DFT results

hydroxylated anatase TiO2(001), with 4.7 terminal OH per nm², reaction O-H* + O-Ti(OiPr)3* → (O)2Ti(OiPr)2* + iPrOH (later ligand exchange; following O-H* + Ti(OiPr)4 → O-Ti(OiPr)3* + iPrOH; the grafted Ti is bonded to one O and one OH of the surface), 1.28 nm² cell by transition-state theory on ωB97M-V//r²SCAN+rVV10 (remark: r2SCAN+rVV10 missed its lab check on barriers; the products lie above the transition state) -> log10[k(100 °C)/s⁻¹] 11.2, log10[k(200 °C)/s⁻¹] 11.6, log10[k(300 °C)/s⁻¹] 11.8, log10[k(400 °C)/s⁻¹] 12.0
gas-phase dissociative electron attachment e⁻ + PH2Me → PHMe + H⁻ by PBE0-D3(BJ)//ωB97X-D3(BJ) (remark: not checked against measurements) -> minimum energy thermochemically required for the reaction at 0 K 2.70 eV